PET-OMat-S (machine-learned potential) gives tetragonal In₂AlPSb₂ (I-4m2, No. 119) a C44 of 31.06 GPa, a ν (Hill average) of 0.283, a Vickers hardness (empirical model) of 3.673 GPa, a polycrystalline longitudinal sound velocity of 4.109 km/s, a speed of sound (shear waves, polycrystal) of 2.260 km/s and a Debye temperature (elastic) of 239.1 K. SevenNet-l3i5 (machine-learned potential) predicts that tetragonal Ru₄RhAl₅ (P4/m, No. 83) has a C44 of 59.96 GPa, a ν (Hill average) of 0.347, a polycrystalline longitudinal sound velocity of 6.193 km/s, a speed of sound (shear waves, polycrystal) of 2.996 km/s and a Debye temperature (elastic) of 421.0 K.